Simulation summary

Task: estimate the MS1 result for the (11-20) surface of TlTaF6 (space group R-3m) (7.8 Å film).
Answer: ionization energy 8.93 eV

Q: What does HSEsol+SOC give for the (110) monoclinic ordered GeS0.5Te0.5 surface (space group P21/m) (film 6.6 angstroms in thickness)?
A: The ionization energy is 5.43 eV.

Task: estimate the DFT-PBEsol result for the (010) monoclinic Si2CGe surface (space group Cm) (film 8.3 angstroms in thickness).
Answer: ionization energy 4.74 eV

Q: What does PBEsol+D3(BJ) give for the (11-20) delafossite CuAlO2 surface (space group R-3m) (film 10.0 angstroms in thickness)?
A: The ionization energy is 4.68 eV.

Q: What does DFT-HSE06 give for Ti replacing As in a sheet of InAsS3 (sublattice concentration 1/4) (remark: doubtful)?
A: The ionization energy is 6.57 eV.

Task: estimate the HSEsol+SOC result for an atomically thin sheet of monoclinic Bi2Sb2S3Te3 (space group Pm) (2 ML) (remark: doubtful).
Answer: ionization energy 5.32 eV

Q: What does DFT-HSE06 give for the (10-10) rhombohedral Sc2Te3 surface (space group R-3) (film 8.1 angstroms in thickness)?
A: The ionization energy is 5.48 eV.

Task: estimate the r2SCAN+rVV10 result for the (110) cubic Rb3CoH6 surface (space group Fm-3m) (film 8.9 angstroms in thickness).
Answer: ionization energy 2.85 eV

Task: estimate the DFT-r2SCAN result for the (100) surface of TlIn4I5 (space group Immm) (4.8 Å film).
Answer: ionization energy 5.49 eV

Q: What does DFT-PBEsol give for the (11-20) surface of Ca2AgAuAs2 (space group P-6m2) (4.4 Å film)?
A: The ionization energy is 3.99 eV.

Q: What does PBEsol+D3(BJ) give for the (110) surface of MgSiO3 post-perovskite (space group Cmcm) (5.2 Å film)?
A: The ionization energy is 6.69 eV.

Q: What does r2SCAN+SOC give for the (100) surface of In2AlN2As (space group Imm2) (5.5 Å film)?
A: The ionization energy is 5.31 eV.

Task: estimate the HISS+SOC result for the (110) tetragonal ordered NaBr0.2I0.8 surface (space group I4/mmm) (film 12.7 angstroms in thickness).
Answer: ionization energy 6.67 eV

Q: What does HISS give for an atomically thin sheet of HfTiPt2Se8 (remark: doubtful)?
A: The ionization energy is 5.96 eV.

Q: What does HISS give for the (010) surface of YHOSe (space group P21/m) (13.8 Å film)?
A: The ionization energy is 5.62 eV.

As measured, Bi2O2Se (I4/mmm) has an ionisation energy of 5.1 eV (n-type, valence band level).
Q: What does HISS+SOC give for the (100) monoclinic Bi2O2Se surface (space group C2/c) (film 8.3 angstroms in thickness)?
A: The ionization energy is 5.27 eV.